{"formula": "cubic Rb3Bi", "case": "uniaxial [110] strain of -1.6%", "xc": "RPBE", "volume per atom [Å³ per atom]": 50.8}